When the O atom (of those within 4 Å) whose 1s level changes most at an O vacancy (charge 0) in amorphous phase of InGaZnO₄ (3 K/ps quench) is calculated with r2SCAN meta-GGA (remark: such values missed their lab check; a learned potential made the glass; some sites may ionize in a larger cell; some sites include a lasting rearrangement of the glass), the size of the quadrupole coupling C_Q of ¹⁷O (mean over 27 sites) is 3.82 MHz, the size of the quadrupole coupling C_Q of ¹⁷O (lowest of 27 sites) is 1.46 MHz, the size of the quadrupole coupling C_Q of ¹⁷O (highest of 27 sites) is 5.67 MHz, the scatter (1σ) of the size of the quadrupole coupling C_Q of ¹⁷O (over 27 sites) is 1.18 MHz, the size of the quadrupole coupling C_Q of ¹⁷O (mean over the 3 sites where it's bonded to 2 Ga and 2 Zn) is 2.50 MHz and the size of the quadrupole coupling C_Q of ¹⁷O (mean over the 6 sites where it's bonded to 1 In, 1 Ga and 1 Zn) is 4.39 MHz. We ran r2SCAN meta-GGA on a hydroxyl's O at interstitial H (charge +1) in amorphous indium gallium zinc oxide with an atomic ratio of In:Ga:Zn = 3:1:2 (remark: such values missed their lab check; a learned potential made the glass; some sites aren't minima in HSE06; some sites include a lasting rearrangement of the glass) and found that its size of the quadrupole coupling C_Q of ¹⁷O (mean over the 5 sites where it's bonded to 3 In) is 5.37 MHz. When a hydroxyl's O at interstitial H (charge -1; with two electrons trapped on metals) in amorphous indium gallium zinc oxide with an atomic ratio of In:Ga:Zn = 4:1:1 is calculated with r2SCAN meta-GGA (remark: such values missed their lab check; a learned potential made the glass; some sites may ionize in a larger cell; some sites aren't minima in HSE06; some sites include a lasting rearrangement of the glass; most sites are probably less stable than at charge +1), the size of the quadrupole coupling C_Q of ¹⁷O (mean over 16 sites) is 5.42 MHz, the size of the quadrupole coupling C_Q of ¹⁷O (lowest of 16 sites) is 2.75 MHz, the size of the quadrupole coupling C_Q of ¹⁷O (highest of 16 sites) is 7.32 MHz, the scatter (1σ) of the size of the quadrupole coupling C_Q of ¹⁷O (over 16 sites) is 1.25 MHz, the size of the quadrupole coupling C_Q of ¹⁷O (mean over the 3 sites where it's bonded to 2 In) is 5.45 MHz and the size of the quadrupole coupling C_Q of ¹⁷O (mean over the 3 sites where it's bonded to 2 In and 1 Zn) is 4.09 MHz. We ran HSE06 on r2SCAN geometries on the O atom (of those within 4 Å) whose 1s level changes most at an O vacancy holding one H (charge -1; with two electrons trapped on metals) in amorphous In-Ga-Zn oxide (In:Ga:Zn = 4:2:3) (remark: such values missed their lab check; a learned potential made the glass; most sites may ionize in a larger cell; some sites include a lasting rearrangement of the glass; most sites are probably less stable than at charge +1) and found that its size of the quadrupole coupling C_Q of ¹⁷O (mean over 15 sites) is 4.06 MHz, its size of the quadrupole coupling C_Q of ¹⁷O (lowest of 15 sites) is 1.85 MHz, its size of the quadrupole coupling C_Q of ¹⁷O (highest of 15 sites) is 5.80 MHz and its scatter (1σ) of the size of the quadrupole coupling C_Q of ¹⁷O (over 15 sites) is 1.31 MHz.